We ran transition-state theory on rev-vdW-DF2//r²SCAN+rVV10 (no better than guessing on published processes) on the initial uptake of dicarbonyl(methylcyclopentadienyl)(nitrosyl)molybdenum with no inhibitor on a-MoO3 (4.1 OH/nm², model of Mo native oxide) vs. a-SiO2 (4.1 OH/nm²) (precursor partial pressure 10 Pa) (remark: this method missed its lab check on sticking probabilities; first steps on ideal surfaces, not a film's selectivity; one patch of a glass that a learned potential made; the slab has a lower form; this approach missed its lab check on selectivity; uptake on oxidised Mo is rough) and found that its log10 of the uptake rate on oxidised Mo over that on SiO2 (150 °C) is 9.1, its log10 of the uptake rate on oxidised Mo over that on SiO2 (250 °C) is 7.9 and its log10 of the uptake rate on oxidised Mo over that on SiO2 (350 °C) is 6.9.